{"formula": "YCrIrO₆", "sg": "P-31c", "xc": "HSE06", "computed smallest valence-to-conduction band separation at the same k-point [eV]": 1.59}
{"formula": "NiTiSnSe₃", "sg": "P2₁/m", "xc": "r2SCAN+rVV10", "real relative permittivity (n² − k²) at 633 nm": 9.0, "ε2 at 633 nm": 12}
{"formula": "Cs2RbNp3O12", "sg": "R-3m", "xc": "r2SCAN", "energy spacing of the two uppermost valence bands [eV]": 0.24}
{"formula": "CsK₂TeCl", "sg": "Cmcm", "xc": "r2SCAN with spin–orbit coupling", "SOC-induced valence-band spin splitting [meV]": 0.00, "valence-band spin-splitting coefficient α [eV Å]": 0.00, "conduction band spin-splitting energy [meV]": 0.00, "conduction-band spin-splitting coefficient α [eV Å]": 0.00}
{"formula": "ZnAl2TeSe3", "sg": "P1", "xc": "r2SCAN+rVV10 shifted to the HSE06 gap", "589 nm refractive index along an indicatrix axis inclined at 44° to a": 2.62, "refractive index at 589 nm for light polarized at 46° to b": 2.64, "index of refraction at 589 nm for light polarized 46° from the c-axis": 2.65}
{"formula": "Tl₂NpO₄", "sg": "I4/mmm", "xc": "r2SCAN+U", "volume [Å³ per atom]": 18.7}
{"formula": "V₃GaCN", "sg": "P-3m1", "xc": "r2SCAN", "n(V 3d) per atom summed over filled states": 3.7, "normalized first moment of the occupied V 3d projected density of states about EF [eV]": -2.91, "n(Ga 4s) per atom summed over filled states": 1.2, "normalized first moment of the occupied Ga 4s projected density of states about EF [eV]": -6.72, "n(Ga 4p) per atom summed over filled states": 2.3, "normalized first moment of the occupied Ga 4p projected density of states about EF [eV]": -3.57}
{"formula": "YZn₄Si₂", "sg": "Cmmm", "xc": "r2SCAN", "real relative permittivity (n² − k²) at 633 nm": -6.7, "ε2 at 633 nm": 28}
{"formula": "K₅UBr₈", "sg": "I-4", "xc": "r2SCAN+U", "magnetisation μ0M [T]": 0.077}
{"formula": "C14H18N12NiO8", "sg": "P-1", "xc": "r2SCAN+rVV10 shifted to the HSE06 gap", "static refractive index n(0)": 1.70, "high-frequency dielectric constant ε∞": 2.90, "index of refraction at 589 nm": 1.74, "optical anisotropy Δn in the long-wavelength limit": 0.365, "birefringence Δn at 589 nm": 0.405, "νd": 28}
{"formula": "C6H8N4S", "sg": "C2/c", "xc": "r2SCAN+rVV10 shifted to the HSE06 gap", "static refractive index n(0)": 1.89, "high-frequency dielectric constant ε∞": 3.56, "index of refraction at 589 nm": 1.95, "optical anisotropy Δn in the long-wavelength limit": 0.497, "birefringence Δn at 589 nm": 0.579, "νd": 17}
{"formula": "TiVCoAl", "sg": "F-43m", "xc": "r2SCAN", "shear modulus G [GPa]": 104, "Young's modulus [GPa]": 255, "ν": 0.22, "crystallographic density Dx [g/cm3]": 5.66, "bulk modulus B [GPa]": 154, "universal elastic anisotropy (AU)": 0.09}